DFT results

At the transition-state theory on rev-vdW-DF2//r2SCAN+rVV10 level, the reaction [C5H4N]* + Ru(tmm)(CO)3 → [C5H4N]Ru(tmm)(CO)2* + CO (Ru(tmm)(CO)3 = tricarbonyl(trimethylenemethane)ruthenium) at a full inhibitor layer of pyridine (bound by pyridine → C5H4N* + ½ H2; 4.7 per nm²) on clean tungsten (110) surface (A = 1.48 nm², P = 10 Pa) (remark: not checked against measurements; from a constrained structure, not a true saddle; other bonds change too; the final products' energy is unknown; with estimated vibrations) shows a log10 of the net rate per site in s⁻¹ at 150 °C, ignoring competing reactions of -33.4, a log10 of the net rate per site in s⁻¹ at 250 °C, ignoring competing reactions of -27.6 and a log10 of the net rate per site in s⁻¹ at 350 °C, ignoring competing reactions of -23.7.